## the reaction BH3* + Cl* → BH2* + HCl* on Rh(211) precovered with 5.6 Cl per nm², 1.07 nm² cell
r2SCAN+rVV10//rev-vdW-DF2 results
remark: the same calculation in rev-vdW-DF2 missed its lab check on clean surfaces' barriers; the layer rearranges into a higher form than its reference, and a lower one may exist; the slab's lower magnetic state isn't used
activation energy relative to the separately adsorbed reactants: 1.03 eV
reverse barrier referenced to the products adsorbed separately: 0.82 eV

## reaction Mo(Cp)* + H* → Mo* + CpH* on Si-terminated Mo5Si3(110)
r2SCAN+rVV10//rev-vdW-DF2 results
remark: the same calculation in rev-vdW-DF2 missed its lab check
activation energy relative to the separately adsorbed reactants: 3.92 eV

## reaction Co(acac)* + H* → Co* + Hacac* on Co/Si-terminated CoSi2(110), Hacac: acetylacetone (enol), acac: acetylacetonate
r2SCAN+rVV10//rev-vdW-DF2 results
remark: the same calculation in rev-vdW-DF2 missed its lab check; the saddle is only one stage's, and another may be higher; DFT didn't follow the whole path
activation energy relative to the separately adsorbed reactants: 1.58 eV

## *CH2CHCH(CH2)O + *O → *CH2CCH(CH2)O + *OH on Ir(100)
r2SCAN+rVV10//rev-vdW-DF2 results
remark: the same calculation in rev-vdW-DF2 missed its lab check
activation energy relative to the separately adsorbed reactants: 1.21 eV

## TiF* + H* → Ti* + HF* over the Si/Ti-terminated Ti5Si3 (0001) surface
optB88-vdW//rev-vdW-DF2 results
remark: the same calculation in rev-vdW-DF2 missed its lab check; the program warned about an electronic state
activation energy relative to the separately adsorbed reactants: 3.20 eV

## the reaction MoO2Cl2* + Si* → MoO2Cl* + SiCl* on Si-terminated Mo3Si(110) precovered with 11.8 O per nm², 1.35 nm² cell
optB88-vdW//rev-vdW-DF2 results
remark: the same calculation in rev-vdW-DF2 missed its lab check on clean surfaces' barriers; the surface itself rearranges; the layer rearranges into a higher form than its reference, and a lower one may exist; it may split as it lands; the layer has a lower arrangement that the search missed; the barrier may be too high, as the path starts above the reactants' lowest state
activation energy relative to the separately adsorbed reactants: 3.69 eV

## step MoOCl4* + Si* → MoOCl3* + SiCl* on Si-terminated tetragonal MoSi2(112) at a pre-existing Si coverage of 16.9 per nm², cell cross-section 1.24 nm^2
RPBE//rev-vdW-DF2 results
remark: the surface itself rearranges; the layer rearranges into a lower form than its reference; the layer has a lower arrangement that the search missed; the barrier may be too high, as the path starts above the reactants' lowest state; the barrier may be too low, as DFT didn't follow the whole path; DFT didn't follow the whole path
activation energy relative to the separately adsorbed reactants: 0.98 eV

## reaction HfBr4* + SiH3* → HfBr3* + SiH3Br* on HfSi(210) with Si termination (axis convention b < c < a)
RPBE//rev-vdW-DF2 results
remark: close to its periodic image, so may depend on the cell's size; a lower minimum lies just before the saddle
activation energy relative to the separately adsorbed reactants: 1.27 eV

## reaction MoO2(acac)2* + O* → MoO2(CH3C(O)CHC(CH2)O)(acac)* + OH* on Mo(111), acac: acetylacetonate
optB88-vdW//rev-vdW-DF2 results
remark: the same calculation in rev-vdW-DF2 missed its lab check
activation energy relative to the separately adsorbed reactants: 0.87 eV

## reaction ZrCp2Cl2* + H* → ZrCp2Cl* + HCl* on Si-terminated ZrSi2(021) (axes c < a < b)
optB88-vdW//rev-vdW-DF2 results
remark: the same calculation in rev-vdW-DF2 missed its lab check; a lower path, on which other bonds change too, may exist; the barrier may be far too high, as the path may not begin at the reactant's lowest pose
activation energy relative to the separately adsorbed reactants: 1.94 eV

## reaction Zr(CH3)* + H* → Zr* + CH4* on Al-terminated D023-ZrAl3(110)
rev-vdW-DF2 results
remark: this method missed its lab check; the saddle is only one stage's, and another may be higher; a lower minimum lies just before the saddle; DFT didn't follow the whole path
activation energy relative to the separately adsorbed reactants: 0.48 eV

## the reaction CH3O* + NH3* → CH3OH* + NH2* on Hf/N-terminated HfN(100)
r2SCAN+rVV10//rev-vdW-DF2 results
remark: the same calculation in rev-vdW-DF2 missed its lab check; a lower minimum lies just before the saddle
activation energy relative to the separately adsorbed reactants: 1.04 eV

## the reaction AlH3I* + Cu* → AlH2I* + CuH* on Al/Cu-terminated θ-CuAl2(101)
rev-vdW-DF2 results
remark: this method missed its lab check
activation energy relative to the separately adsorbed reactants: 0.39 eV

## NH* + O* → OH* + N* step on the Al-terminated (100) facet of NiAl
optB88-vdW//rev-vdW-DF2 results
remark: the same calculation in rev-vdW-DF2 missed its lab check
activation energy relative to the separately adsorbed reactants: 1.29 eV

## reaction H2* + Cl* → HCl* + H* on Al-terminated Al3Ta(110) precovered with 8.6 Cl per nm², cell cross-section 1.4 nm^2
r2SCAN+rVV10//rev-vdW-DF2 results
remark: the same calculation in rev-vdW-DF2 missed its lab check on clean surfaces' barriers; the surface itself rearranges; an adsorbed state may be short-lived; the layer has a lower arrangement that the search missed; may include a further rebuilding of the surface
activation energy relative to the separately adsorbed reactants: 1.65 eV

## reaction between surface-bound Ta(NH)Br3 and one hydrogen adatom to give Ta(NH)Br2 and HBr, both adsorbed, on the N-terminated (10-11) face of epsilon-phase TaN
rev-vdW-DF2 results
remark: this method missed its lab check; the path's real top is probably higher; only an estimate, as no saddle converged
activation energy relative to the separately adsorbed reactants: 1.86 eV